| formula | system | method | result |
|---|---|---|---|
| protolysis reaction HfCl4(g) + HN(CH3)2(g) → Hf(N(CH3)2)Cl3(g) + HCl(g) | - | ωB97X-D3(BJ) | Hf–Cl interatomic distance for the bond that reacts in the first reactant 2.31 angstrom; Mayer bond order in reactant 1 of the Hf–Cl bond involved in the reaction 1.17; Hirshfeld partial charge on the Hf atom of the first reactant 0.66 e; length of the reacting H–N bond in the second reactant 1.01 angstrom; Mayer's bond order for the reacting hydrogen-nitrogen bond in the second-listed reactant 0.98 |
| saddle point for the gas-phase HfCl4 + GeH4 → HfHCl3 + GeH3Cl ligand-exchange reaction | on the S = 0 spin surface | ωB97X-D3(BJ) | d(Hf–Cl) of the breaking bond 2.58 angstrom; Hf-Cl Mayer bond order (breaking bond) 0.52; d(Ge–H) of the breaking bond 1.88 angstrom; Ge-H Mayer bond order (breaking bond) 0.35; d(Hf–H) of the forming bond 1.91 angstrom; Mayer bond order (MBO) of the Hf–H bond being formed 0.55 |